Simulation summary

Formula & Space group & Functional & Remark & net magnetization [μB per atom] \\
\hline
AgTaSe$_3$ & No. 62 & r2SCAN+rVV10 & - & 0.00 \\
PrMgPb$_6$ & No. 225 & r2SCAN+rVV10 & 4f moments left out & 0.00 \\
Na4FeO2Cl3 & P2/m & r2SCAN+U & - & 0.00 \\
Cs$_2$HfO$_3$ & No. 63 & B3LYP & - & 0.00 \\
Li2CuAuTe2 & P-4m2 & r2SCAN & - & 0.00 \\
CrB-type YGe & No. 63 & PBE & - & 0.00 \\
LuMnRh$_2$ & No. 225 & r2SCAN & - & 1.15 \\
MnWCl7 & P42/mmc & r2SCAN+rVV10 & - & 0.00 \\
CoVCl$_6$ & No. 148 & r2SCAN+U+rVV10 & the magnetic order is undecided & 0.00 \\
InSb & No. 123 & r2SCAN & - & 0.00 \\
ScCrF$_6$ & No. 74 & r2SCAN+U & - & 0.00 \\
NaSiB & No. 129 & PBE & - & 0.00 \\
RbSbBrF$_3$ & No. 2 & r2SCAN & - & 0.00 \\
Mg$_2$FeOsO$_6$ & No. 146 & r2SCAN & - & 0.20 \\
NaUOsO$_6$ & No. 4 & r2SCAN+U & - & 0.00 \\
Rb$_9$Mn$_2$Te$_4$Cl$_5$ & No. 139 & r2SCAN+rVV10 & - & 0.00 \\
fluorite-type SmH$_2$ & - & r2SCAN & 4f moments left out & 0.00 \\
CoFeGd$_2$I & No. 194 & r2SCAN & - & 2.39 \\
CoCN$_2$ & No. 194 & r2SCAN & - & 0.00 \\
K$_3$Na$_3$As$_2$ & No. 224 & r2SCAN & - & 0.00 \\
LaHBr$_2$ & No. 194 & optB86b-vdW & - & 0.00 \\
NaScP$_2$Se$_6$ & No. 163 & r2SCAN & - & 0.00 \\
LaGeI & No. 164 & r2SCAN+rVV10 & - & 0.00 \\
KV$_2$O$_4$ & No. 11 & r2SCAN+U & the magnetic order is undecided & 0.43 \\